{"formula": "K2NbI8", "sg": "No. 12", "xc": "r2SCAN+rVV10", "magnetization [T]": 0.004, "electron spin polarisation at εF [%]": 77}
{"formula": "CaBeB2O5", "sg": "No. 14", "xc": "r2SCAN meta-GGA", "elastic stiffness constant C44 [GPa]": 41.9, "elastic stiffness constant C55 [GPa]": 89.4, "elastic stiffness constant C66 [GPa]": 97.5, "elastic stiffness constant C15 [GPa]": -0.8, "elastic stiffness constant C25 [GPa]": 2.7, "elastic stiffness constant C35 [GPa]": 12.6}
{"formula": "SrPdSn", "sg": "No. 62", "xc": "r2SCAN meta-GGA", "DOS at EF [per eV per atom]": 0.38}
{"formula": "Ta4MoCr", "sg": "No. 123", "xc": "r2SCAN meta-GGA", "ε1 at 633 nm": 2.5, "imaginary part of the dielectric function at 633 nm": 24}